Computed values

Task: estimate the PBEsol result for the Mn_Ir defect in cubic Ir₂NiGa (space group Fm3̄m) (1 out of 16).
Answer: substitution energy E_sub -0.30 eV

Task: estimate the r²SCAN result for the Pb_Si defect (site 8 of 9) in monoclinic ordered Sn₀.₃₇₅Ge₀.₀₆₂₅Si₀.₅₆₂₅ (space group Cm) (1 out of 27).
Answer: substitution energy E_sub 0.26 eV

Task: estimate the OFR2 result for the Nb_Sc defect (11-fold site) in orthorhombic Sc₅Ga₂Si (space group Fmmm) (1 out of 20) (remark: doubtful: it includes the strain energy of another functional's geometry).
Answer: substitution energy E_sub 0.82 eV

Task: estimate the PET-OMAD-S (machine-learned potential) result for the Sc_Zn defect in ilmenite-type ZnGeO₃ (space group R3̄) (1 out of 8).
Answer: substitution energy E_sub -4.32 eV

Task: estimate the SevenNet-l3i5 (machine-learned potential) result for the F_O defect (next to 2 Ti) in trigonal Sr₃ScTi₂O₉ (space group P3̄m1) (1 out of 18).
Answer: substitution energy E_sub -3.26 eV

Task: estimate the MS1 result for the S_P defect (site 1 of 2) in hexagonal SrP (space group P6̄2m) (1 out of 18) (remark: doubtful: it includes the strain energy of another functional's geometry).
Answer: substitution energy E_sub -0.49 eV

Task: estimate the PBEsol result for the B_C defect in tetragonal Ge₆Si₃C (space group I4̄m2) (1 out of 5).
Answer: substitution energy E_sub -1.49 eV

Task: estimate the r2SCAN+D3(BJ)+SOC result for the Zn_In defect in tetragonal Sr₂MgIn₂ (space group P4/mbm) (1 out of 12) (remark: doubtful: it includes the strain energy of another functional's geometry).
Answer: substitution energy E_sub 0.77 eV

Q: What does HSE06 give for the W_Ta defect in monoclinic BaTa₂O₆ (space group C2/m) (1 out of 12)?
A: The substitution energy E_sub is 3.84 eV.

Task: estimate the r2SCAN+D3(BJ) result for a vanadium substitutional on Ru in orthorhombic RuB₂ (space group Pmmn) (1 out of 8).
Answer: substitution energy E_sub -1.01 eV

Q: What does PBEsol give for Bi substituting for Si (5-fold site) in TbIrSi3 (space group I4mm) (1 in 15)?
A: The substitution energy E_sub is 2.02 eV.

Q: What does PBEsol give for the Fe_Ti defect in baddeleyite-type TiO₂ (space group P2₁/c) (1 out of 16)?
A: The substitution energy E_sub is 6.72 eV.

Q: What does PBEsol give for Pd substituting for Si in Y5Si3 (space group P63/mcm) (1 in 12)?
A: The substitution energy E_sub is 0.70 eV.

Task: estimate the PET-OMat-S (machine-learned potential) result for the Ni_Cu defect in orthorhombic Hf₄Ir₃Cu (space group Pmm2) (1 out of 4).
Answer: substitution energy E_sub -0.56 eV

Task: estimate the r2SCAN+rVV10 result for the Zr_Nb defect in tetragonal NbFeNi₂ (space group I4/mmm) (1 out of 9) (remark: doubtful: it includes the strain energy of another functional's geometry).
Answer: substitution energy E_sub -0.29 eV

Q: What does PBEsol give for Te substituting for Ga in hexagonal YGaO3 (space group P63cm) (1 in 6)?
A: The substitution energy E_sub is 4.06 eV.